Simulation summary

Formula & System & Method & Remark & Result \\
\hline
thermal (non-plasma) ALD of Ni onto Ni(111) with sequential Ni(tmeda)Cl$_2$ and B$_2$H$_6$ exposures, Ni(tmeda)Cl$_2$ first & doses: 10 Pa for 2 s then 100 Pa for 10 s, with 5 s purges, tmeda: tetramethylethylenediamine & a mean-field microkinetic model on r²SCAN+rVV10//rev-vdW-DF2 (worse than guessing on published processes) & this model missed its lab check; the model has no sink for the precursor's carbon, so any that stays limits growth; the precursor may be bound too weakly, as this method favours another spin; saturation is unsure, as dense layers rebuild the surface; no growth of Ni, with solid BN favoured; that may be false, as this functional puts deposition too far uphill & net Ni growth per cycle (100 °C) 0.00 atoms/nm² \\
thermal ALD of NiSi from Ni(N,N'-dimethylacetamidinate)2 followed by Si$_2$H$_6$ on the Ni/Si-terminated NiSi(010) surface (cell axes ordered b < a < c) & doses: 10 Pa for 2 s then 100 Pa for 10 s, with 5 s purges, Me-amd: N,N'-dimethylacetamidinate & a mean-field microkinetic model on optB88-vdW//rev-vdW-DF2 (worse than guessing on published processes) & this model missed its lab check; growth from the precursor alone may be false; the precursor already loosens a ligand as it lands; the model has no sink for the precursor's carbon, so any that stays limits growth; saturation is unsure, as dense layers rebuild the surface; unlimited, CVD-like growth from an endless supply of gas, off the film's composition, with solid C favoured; the amount may depend on the film's assumed reach & net Ni growth per cycle (300 °C) 56 atoms/nm²; net Si growth per cycle (300 °C) 110 atoms/nm²; net Ni growth per cycle (400 °C) 2500 atoms/nm²; net Si growth per cycle (400 °C) 5000 atoms/nm² \\